Ta3V2C5 (tantalum vanadium carbide) (C2/m, no. 12), (1 0 0) face, 17.7 Å film
functional: r2SCAN+SOC
electronic DOS in a window of about ±0.2 eV centered on the Fermi energy: 0.321 states/eV per atom

ZrNb2C3 (Immm), (010) surface, 6.8 Å film
functional: v2-sregTM
electronic DOS in a window of about ±0.2 eV centered on the Fermi energy: 0.254 states/eV per atom

Nb-Co-Zn compound Nb2Co3Zn2 (R-3m, no. 166), (0001) face, 12.6 Å film
functional: PBEsol
electronic DOS in a window of about ±0.2 eV centered on the Fermi energy: 0.547 states/eV per atom
spin polarization near E_F: 20.54 %
largest local spin magnetic moment μ_spin: 0.636 μB

Zr3As2 (zirconium arsenide) (Pnma, no. 62), (0 0 1) face, 10.1 Å film
functional: LDA
electronic DOS in a window of about ±0.2 eV centered on the Fermi energy: 0.819 states/eV per atom

MnFe6Ge6 (P6/mmm), (10-11) surface, 3.8 Å film
functional: r2SCAN
electronic DOS in a window of about ±0.2 eV centered on the Fermi energy: 0.511 states/eV per atom
spin polarization near E_F: -4.06 %
largest local spin magnetic moment μ_spin: 4.014 μB

Au4Si (gold silicide) (I-42m, no. 121), (1 1 0) face, 15.9 Å film
functional: PBEsol
electronic DOS in a window of about ±0.2 eV centered on the Fermi energy: 0.159 states/eV per atom

Ca4S3 (calcium sulfide) (R-3m, no. 166)
functional: r2SCAN
electronic DOS in a window of about ±0.2 eV centered on the Fermi energy: 0.172 states/eV per atom

Ti2ZnGe3 (Amm2)
functional: LDA
electronic DOS in a window of about ±0.2 eV centered on the Fermi energy: 0.512 states/eV per atom

Mg-Ag-Cu compound MgAg2Cu (Fm-3m, no. 225), (1 1 0) face, 11.1 Å film
functional: LDA
electronic DOS in a window of about ±0.2 eV centered on the Fermi energy: 0.329 states/eV per atom

Nb-W compound Nb2W, film with its surfaces parallel to the (001) planes, about 10 Å thick, with Ta for the outermost Nb
functional: LDA (VWN)
electronic DOS in a window of about ±0.2 eV centered on the Fermi energy: 1.106 states/eV per atom

Mg4NbPd5 (P4/mmm), (110) surface, 8.3 Å film
functional: PBEsol
electronic DOS in a window of about ±0.2 eV centered on the Fermi energy: 0.555 states/eV per atom

Fe-Pd-Ni compound FePdNi4 (C2/m, no. 12)
functional: HSEsol
electronic DOS in a window of about ±0.2 eV centered on the Fermi energy: 0.270 states/eV per atom
spin polarization near E_F: -22.78 %
largest local spin magnetic moment μ_spin: 3.468 μB